First-principles data

crystal; system; functional; remark; 0/-1 trap level above the GaAs valence band edge [eV]; -1/-2 trap level above the GaAs valence band edge [eV]
O vacancy in the interfacial region between Al2O3 and the As-terminated GaAs(001) substrate; 1.8 Å into the amorphous Al2O3 from interface 1, the upper As-terminated (001) face of GaAs against Al2O3; TASK; "one site in one model; a metastable level in HSE06; the glass itself may hold the carrier; the same calculation in HSE06 missed its lab check"; 1.43; 1.44